Simulation summary

Task: estimate the HSE12s result for CoNiZnSn (F-43m).
Answer: N(E) within ~0.2 eV of E_F 0.212 states/eV per atom, spin polarization near the Fermi level -5.61 % and maximum spin magnetic moment on a single atom 1.935 μ_B

Q: What does PBEsol+DMFT give for TiMo2 (Fd-3m)?
A: The maximum dynamically screened moment of a d shell in the paramagnetic state is 0.067 μ_B, the maximum instantaneous local moment of a d shell is 1.760 μ_B and the mass enhancement m*/m is 1.131.

In the lab, Mg0.4Zn0.6O (alloy, wurtzite, P63mc) shows an optical gap of 4.35 eV (film, 298 K, approximate, excitonic absorption edge, barrier layers, optical transmittance).
Task: estimate the HSE06 result for ordered Mg0.4Zn0.6O (Imm2, no. 44).
Answer: computed minimum direct band gap 3.165 eV and direction-averaged hole mass m_h (harmonic mean) 1.193 m_0

Task: estimate the PET-MAD-S 1.6 (machine-learned potential) result for Zr2As (P-62m, no. 189).
Answer: ΔH_f -1.05 eV atom⁻¹

Q: What does HSE06 give for Au3Pt (P4/mmm, no. 123) (keeping the NiAu3 lattice)?
A: The computed VBM–CBM gap is 0.00 eV.

Q: What does LAK give for GaBNP (P3m1, no. 156) ((0001) biaxial strain, ε = -1.2%)?
A: The volume is 11.8 Å³ per atom.

Q: What does HSE06 give for MoW2Ta3 (P4/mmm, no. 123)?
A: The volume is 16.7 Å³ per atom.

Task: estimate the LDA result for Mg3Sr2O5 (Immm, no. 71) (remark: doubtful: it includes the strain energy of another functional's geometry).
Answer: ΔH_f -2.97 eV atom⁻¹

Q: What does PBEsol give for YSr2Ba (P4/mmm, no. 123)?
A: The volume is 46.2 Å³ per atom.

Q: What does PBEsol give for NiAs-type scandium monotelluride (P6_3/mmc, no. 194)?
A: The lowest zone-center optical phonon frequency (negative if imaginary) is 119.9 cm^-1.

Q: What does r2SCAN+D3(BJ) give for AlGaSrTe4 (P4/nbm, no. 125)?
A: The lowest zone-center optical phonon frequency (negative if imaginary) is 42.82 cm^-1.

Q: What does rVV10 give for ordered Zr0.25Ti0.75S1.75Se0.25 (P3m1, no. 156)?
A: The lowest zone-center optical phonon frequency (negative if imaginary) is 21.87 cm^-1.

Task: estimate the LDA result for Sn2LiI5 (C2, no. 5).
Answer: conduction-band effective mass 0.18 m_0

Q: What does HSE12s give for TaSc6SbO2 (Fm-3m, no. 225) (keeping the Sc6TaNbO2 lattice) (remark: without LO-TO splitting)?
A: The ω_max(Γ) is 412 cm^-1.

Task: estimate the HSE06 result for CuScSe2 (C2/m, no. 12).
Answer: ΔH_f -1.34 eV atom⁻¹

Q: What does r2SCAN give for ordered Ga0.5Al0.5N (R-3m, no. 166) (P = 3 GPa)?
A: The lattice parameter a is 2.911 angstrom, the lattice parameter c is 14.27 angstrom, the ρ_calc is 5.935 g/cm^3, the nearest-neighbor distance averaged over all atoms is 2.044 angstrom, the shortest N nearest-neighbour distance is 2.029 angstrom and the d_max from N to its first coordination shell is 2.089 angstrom.